Computed values

| Compound | Space group | Case | Functional | Calculated band-gap energy [eV] | experiment |
|---|---|---|---|---|---|
| NaLaTe2 | R-3m, no. 166 | - | HSE06 | 2.11 | - |
| Zn4Al4Mo3O16 | P63mc, no. 186 | - | HSE06 | 3.08 | - |
| CaSn2Ge3Te6 | Pm, no. 6 | - | HSE06 | 0.82 | - |
| HgAs2O6 | P63/mcm, no. 193 | start: r²SCAN | GW (G0W0@r2SCAN) | 3.31 | - |
| LiSb3O4I2 | P1 | - | HSE06 | 2.87 | - |
| LiMoS2 | P-1, no. 2 | - | r²SCAN | 1.17 | - |
| Ag7Sn | Fm-3m, no. 225 | - | r²SCAN | 0.00 | - |
| RbReO4 | I-4 | - | r²SCAN | 4.72 | - |
| RbNbB2O6 | Pmn21, no. 31 | - | DD-r2SCANH with spin-orbit coupling | 6.51 | - |
| HgCl4 | I4/m, no. 87 | - | HSE06 | 0.97 | - |
| KBaNbO4 | Aem2, no. 39 | - | HSE06 | 3.17 | - |
| NaCaNi2O4 | P2/m, no. 10 | - | r²SCAN | 0.00 | - |
| LiMgIn2 | I4/mmm | - | r²SCAN | 0.00 | - |
| YIr3BeSi | P-6m2, no. 187 | - | r²SCAN | 0.00 | - |
| NaBaSb | P-62m, no. 189 | - | G0W0 with spin-orbit coupling | 1.61 | - |
| ScCrB4 | Cmmm, no. 65 | - | PBE | 0.00 | - |
| KMgP | P4/nmm, no. 129 | - | an optimally tuned hybrid | 2.98 | - |
| Ca2HfTiO6 | P21/c, no. 14 | - | GW (G0W0@r2SCAN) | 5.14 | - |
| cesium hexafluorobismuthate | R-3, no. 148 | - | HSE06 | 5.40 | - |
| SrO | P63/mmc | - | HSE06 | 4.68 | SrO (Fm-3m): band gap = 5.8 eV |
| NaLiZnO2 | C2/m, no. 12 | - | DD-r2SCANH with spin-orbit coupling | 4.98 | - |
| BaLa2S4 | I-42d, no. 122 | - | HSE06 | 3.03 | - |
| Pt2Au | P63mc | - | r²SCAN | 0.00 | - |
| RbAgTe | I41md, no. 109 | - | HSE06 | 1.21 | - |